Simulation summary

## AgMoO2(PO4) [#14], Cd_Ag, 4e (0.37, 0.7, 0.86)
HSE06 results
remark: further charges may be stable
(1+/0) thermodynamic transition level above the valence band edge: 2.42 eV
(1+/0) thermodynamic transition level below the conduction band edge: 0.93 eV

## beta-Ga2O3 [C2/m], Cl on O's site next to Ge on Ga's site
HSE06 results
(2+/0) thermodynamic transition level above the valence band edge: 3.83 eV
(2+/0) thermodynamic transition level below the conduction band edge: 0.35 eV